Simulation summary

We ran r2SCAN on neodymium magnesium titanate (Nd2MgTiO6) (space group P2_1/c, monoclinic) and found that its mean Bader charge (Nd) is 2.20 e, its mean Bader charge (Mg) is 1.75 e, its mean Bader charge (Ti) is 2.32 e and its mean Bader charge (O) is -1.41 e.
When Hf2TlC (space group P63/mmc) is calculated with r2SCAN, the mean Bader charge (Hf) is 1.67 e, the mean Bader charge (Tl) is -1.00 e and the mean Bader charge (C) is -2.33 e.